Computed values

non-crystalline In-Zn oxide of metal composition In:Zn = 1:2, H atom (neighbours Zn at 1.68 Å (which has 3 O), In at 1.87 Å (4 O), Zn at 1.97 Å (4 O); nearest O at 2.46 and 2.52 Å) at an O vacancy holding one H (charge +1; as H on metal; the missing O was bonded to 1 In and 3 Zn; nearest metals Zn at 1.7 Å, In at 1.9 Å, Zn at 2.2 Å, Zn at 2.7 Å and In at 3.3 Å) by LAK on r2SCAN geometries (remark: such values missed their lab check, which had only other elements; a learned potential made the glass; the sign means little, as η is near 1) → quadrupole coupling C_Q of ²H 0.051 MHz, field-gradient asymmetry η 0.96
non-crystalline In-Ga oxide of metal composition In:Ga = 1:1, H atom (neighbours Ga at 1.67 Å (which has 4 O), In at 2.22 Å (4 O); nearest O at 2.52 and 2.56 Å) at an O vacancy holding two H (charge +2; as one H on metal and a hydroxyl; the missing O was bonded to 2 In and 2 Ga; nearest metals Ga at 2.0 Å, In at 2.3 Å, Ga at 2.3 Å, In at 3.0 Å and In at 3.3 Å) by LAK on r2SCAN geometries (remark: such values missed their lab check, which had only other elements; a learned potential made the glass) → quadrupole coupling C_Q of ²H 0.064 MHz, field-gradient asymmetry η 0.10
amorphous In-Zn oxide (In:Zn = 1:3), H atom (neighbours Zn at 1.62 Å (which has 3 O), Zn at 1.66 Å (3 O), Zn at 2.02 Å (4 O); nearest O at 2.37 and 2.42 Å) at interstitial H (charge -1; as H on metal; nearest metals Zn at 1.6 Å, Zn at 1.7 Å, Zn at 2.0 Å, Zn at 2.6 Å and Zn at 3.4 Å) by r²SCAN (remark: such values missed their lab check, which had only other elements; a learned potential made the glass; usually not the lowest form at this charge; the sign means little, as η is near 1) → quadrupole coupling C_Q of ²H 0.058 MHz, field-gradient asymmetry η 0.94
non-crystalline Ga-Zn oxide of metal composition Ga:Zn = 1:1, H atom (of a hydroxyl; nearest O at 0.986 and 1.61 Å; its O has Zn at 1.88 Å (which has 4 O), Zn at 1.98 Å (4 O)) at interstitial H (charge -1; as a hydroxyl; nearest metals Zn at 2.2 Å, Zn at 2.4 Å, Ga at 2.5 Å, Ga at 3.0 Å and Ga at 3.0 Å) by HSE06 on r2SCAN geometries (remark: such values missed their lab check, which had only other elements; a learned potential made the glass; metals trap two of the electrons; includes a lasting rearrangement of the glass) → quadrupole coupling C_Q of ²H 0.220 MHz, field-gradient asymmetry η 0.09
InGaZnO₄ (amorphous, low density, 4.75 g/cm³), H atom (neighbours Zn at 1.73 Å (which has 3 O), In at 1.87 Å (3 O); nearest O at 2.65 and 2.69 Å) at an O vacancy with one H 4.3 Å away (charge +1; as H on metal; the missing O was bonded to 2 In and 1 Ga; the metals nearest to the vacant site are Ga at 1.9 Å, In at 2.4 Å, In at 2.9 Å, Zn at 3.3 Å and Zn at 4.0 Å) by HSE06 on r2SCAN geometries (remark: such values missed their lab check, which had only other elements; a learned potential made the glass) → quadrupole coupling C_Q of ²H 0.052 MHz, field-gradient asymmetry η 0.55
non-crystalline In-Ga oxide of metal composition In:Ga = 1:2, H atom (neighbours Ga at 1.51 Å (which has 3 O); nearest O at 2.10 and 2.59 Å) at an O vacancy with one H 3.4 Å away (charge +1; as H on metal; the missing O was bonded to 1 In and 3 Ga; the metals nearest to the vacant site are Ga at 1.8 Å, Ga at 2.0 Å, Ga at 2.2 Å, In at 2.7 Å and Ga at 3.3 Å) by HSE06 on r2SCAN geometries (remark: such values missed their lab check, which had only other elements; a learned potential made the glass) → quadrupole coupling C_Q of ²H 0.090 MHz, field-gradient asymmetry η 0.05
amorphous indium gallium zinc oxide with an atomic ratio of In:Ga:Zn = 2:3:1, H atom (neighbours Ga at 1.67 Å (which has 4 O), In at 1.88 Å (4 O); nearest O at 2.36 and 2.43 Å) at interstitial H (charge -1; as H on metal; nearest metals Ga at 1.7 Å, In at 1.9 Å, Ga at 2.8 Å, Ga at 3.0 Å and Ga at 3.0 Å) by HSE06 on r2SCAN geometries (remark: such values missed their lab check, which had only other elements; a learned potential made the glass; usually not the lowest form at this charge) → quadrupole coupling C_Q of ²H 0.072 MHz, field-gradient asymmetry η 0.32
amorphous indium gallium zinc oxide with an atomic ratio of In:Ga:Zn = 3:2:1, H atom (neighbours Ga at 1.73 Å (which has 5 O), Ga at 1.92 Å (4 O); nearest O at 2.37 and 2.50 Å) at interstitial H (charge -1; as H on metal; nearest metals Ga at 1.7 Å, Ga at 1.9 Å, Ga at 2.8 Å, Ga at 2.9 Å and In at 3.3 Å) by HSE06 on r2SCAN geometries (remark: such values missed their lab check, which had only other elements; a learned potential made the glass; usually not the lowest form at this charge) → quadrupole coupling C_Q of ²H 0.067 MHz, field-gradient asymmetry η 0.06